DFT results

* OH-terminated amorphous HfO2 (6.7 OH nm⁻²), reaction O-H* + Hf(NEtMe)4 → O-Hf(NEtMe)3* + HNEtMe (Hf(NEtMe)4 = tetrakis(ethylmethylamido)hafnium) at a full inhibitor layer of ethanol (bound by EtOH + OH* → C2H5O* + H2O; 5.9 per nm²), less one molecule per cell,, supercell area of 1.19 nm²: HSE06-D3(BJ)//r2SCAN+rVV10 (remark: not checked against measurements; crowded by its periodic images; one patch of a glass that a learned potential made) activation energy E_a referenced to the adsorbed state 2.36 eV
* β-Si3N4(0001) (surface groups per nm²: 6.0 Si-H, 6.0 NH), reaction N-H* + Ru(EtCp)2 → N-Ru(EtCp)* + EtCpH (Ru(EtCp)2 = bis(ethylcyclopentadienyl)ruthenium), supercell area of 1.50 nm²: rev-vdW-DF2//r2SCAN+rVV10 (remark: r2SCAN+rVV10 missed its lab check on barriers) activation energy E_a referenced to the adsorbed state 2.96 eV, apparent activation energy relative to the separated reactants 2.27 eV
* bare (100) face of TiN, reaction [C3H4F3S]* + Ru(tmm)(CO)3 → [C3H4F3S]Ru(tmm)(CO)2* + CO (Ru(tmm)(CO)3 = tricarbonyl(trimethylenemethane)ruthenium) at a full inhibitor layer of CF3C2H4SH (bound by CF3C2H4SH → C3H4SF3* + ½ H2; 5.6 per nm²), less one molecule per cell,, supercell area of 1.78 nm²: optB88-vdW//r2SCAN+rVV10 (remark: not checked against measurements; from a constrained structure, not a true saddle; its electronic state is in doubt) activation energy E_a referenced to the adsorbed state 4.71 eV
* methylated amorphous SiO2 (a model of SiOCH), with 2.8 Si-CH3 and 1.4 OH per nm², reaction O-[C3H9Si]* + Cu(hfac)2 → O-Cu(hfac)* + [C3H9Si]hfac (Cu(hfac)2 = bis(hexafluoroacetylacetonato)copper) at a full inhibitor layer of (dimethylamino)trimethylsilane (bound by SiMe3(NMe2) + H* → SiC3H9* + C2H7N; 0.7 per nm²), 1.45 nm² cell: rev-vdW-DF2//r2SCAN+rVV10 (remark: not checked against measurements; an unconfirmed saddle; crowded by its periodic images; one patch of a glass that a learned potential made; the slab may have a lower form) activation energy E_a referenced to the adsorbed state 1.97 eV
* Si(100)-(2×1), with one H on each dimer atom, carrying the product of Ru(PhEt)(Et-chd) → Ru(PhEt)* + Et-chd, reaction RuH(PhEt)* + H2 → RuH(H2)* + PhEt, 1.18 nm² cell: HSE06-D3(BJ)//r2SCAN+rVV10 (remark: not checked against measurements; a lower path may exist; the precursor's own reaction is doubtful; the products lie above the transition state) activation energy E_a referenced to the adsorbed state 1.25 eV, apparent activation energy relative to the separated reactants 1.13 eV
* amorphous Al2O3 with 7.2 OH per nm², carrying the product of O-H* + Ru(EtCp)(NC4H4) → O-Ru(EtCp)* + pyrrole, reaction Ru(EtCp)* + H2 → RuH(EtCp)* + H* (with that H on an atom that held the fragment), 1.11 nm² cell: optB88-vdW//r2SCAN+rVV10 (remark: not checked against measurements; one patch of a glass that a learned potential made; the precursor's own reaction is doubtful; the reference surface relaxed to a lower form; the slab has a lower form) activation energy E_a referenced to the adsorbed state 1.01 eV, apparent activation energy relative to the separated reactants 0.84 eV, reaction energy with the products still adsorbed, referenced to the separated reactants 0.78 eV